| crystal | functional | remark | result |
|---|---|---|---|
| hexagonal Ti2InN(0001)/cubic BAs(110) junction | r²SCAN+rVV10 | this method failed a lab check: work of separation | work of separation 3.56 J/m² |
| Fd-3m Bi2Ir2O7(100) on Pm-3m FeNi3(100) | r²SCAN+rVV10 | - | work of separation 2.41 J/m²; shortest distance across 1.84 Å; contact potential 0.20 eV |
| Pm-3m YPd3(111) on C2/c Ta2O5(100) | r²SCAN+rVV10 | this method failed a lab check: work of separation | work of separation 1.39 J/m² |
| monoclinic Sr2Ru3O10(100)/monoclinic AlGa3N4(010) [wurtzite (11-20)] junction | r²SCAN+rVV10 | this method failed a lab check: work of separation | work of separation 0.93 J/m² |
| orthorhombic SrZnO2(001)/cubic K2PdCl6(111) junction | r²SCAN+rVV10 | - | work of separation 0.89 J/m²; shortest distance across 2.31 Å; interface dipole -0.68 eV |
| rhombohedral Sb(0001)/cubic TaC(100) junction | r²SCAN+rVV10 | - | work of separation 0.78 J/m²; shortest distance across 2.88 Å; contact potential 0.79 eV |
| hexagonal BaNiO3(10-10)/hexagonal WS2(0001) junction | r²SCAN+rVV10 | - | work of separation 0.36 J/m²; shortest distance across 3.38 Å; interface dipole -0.48 eV |
| orthorhombic Cu2GeTe3(010)/cubic GaSb(110) junction | r²SCAN+rVV10 | this method failed a lab check: work of separation | work of separation 1.02 J/m² |